Calculated properties

With vdW-DF2, we obtain for hexagonal LaBr3 (P63/m, hexagonal) (under biaxial strain of -2.4% in the (0001) plane) a strain energy of 3.536 meV/atom and a direction-averaged in-plane stress σip (positive for tension) of -0.721 GPa.
With PET-OMat-S (machine-learned potential), we obtain for CuCoNi2Al4 (Pmmm) (-1% uniaxial strain along [010]) a strain energy of 0.278 meV/atom and a uniaxial stress (+ tensile, − compressive) of -0.780 GPa.
With DFT-PBEsol, we obtain for Ge3SiC (R3m, rhombohedral) (-3% uniaxial strain parallel to [0001]) a strain energy of 11.06 meV/atom and a uniaxial stress (+ tensile, − compressive) of -6.595 GPa.
Calculations on GeSi3 (P3m1) (+3% biaxial strain in the (0001) plane, other dimensions held) with DFT (LDA) yield a strain energy of 24.86 meV/atom and a direction-averaged in-plane stress σip (positive for tension) of 6.121 GPa.
Calculations on Cu4NH (P-43m, cubic) (+2.4% equibiaxial strain in (001), other strain components zero) with DFT-PBEsol yield a strain energy of 9.063 meV/atom and a direction-averaged in-plane stress σip (positive for tension) of 5.650 GPa.
With DFT-r2SCAN, we obtain for LiBiI4 (Imma, orthorhombic) (under biaxial strain of -0.5% in the (001) plane) a strain energy of 0.172 meV/atom and a direction-averaged in-plane stress σip (positive for tension) of -0.113 GPa.
Calculations on zincblende ZnS (F-43m, cubic) (under biaxial strain of +1% in the (111) plane) with DFT (LDA) yield a strain energy of 2.005 meV/atom and a direction-averaged in-plane stress σip (positive for tension) of 1.691 GPa.
With DFT-r2SCAN, we obtain for LaPt5 (P6/mmm, hexagonal) ([1-100] axis strained by +1.6%, remaining dimensions unchanged) a strain energy of 4.063 meV/atom and a uniaxial stress (+ tensile, − compressive) of 4.141 GPa.
With PET-OMat-S+D3(BJ) (machine-learned potential), we obtain for ordered NaAgSe0.25S0.25Te0.5 (I4mm, tetragonal) (under biaxial strain of +1.2% in the (001) plane) a strain energy of 1.257 meV/atom and a direction-averaged in-plane stress σip (positive for tension) of 0.693 GPa.
With DFT-PBEsol, we obtain for GeSb2SeTe3 (R3m) (+2.4% uniaxial strain along [0001]) a strain energy of 1.903 meV/atom and a uniaxial stress (+ tensile, − compressive) of 0.936 GPa.
With PBE+D3, we obtain for Sb2Se3 (Pnma, orthorhombic) (+3% uniaxial strain parallel to [010]) a strain energy of 4.686 meV/atom and a uniaxial stress (+ tensile, − compressive) of 1.748 GPa.
With rev-vdW-DF2, we obtain for PtBrCl (Cc, monoclinic) (under biaxial strain of +1.5% in the (010) plane) a strain energy of 1.682 meV/atom and a direction-averaged in-plane stress σip (positive for tension) of 0.808 GPa.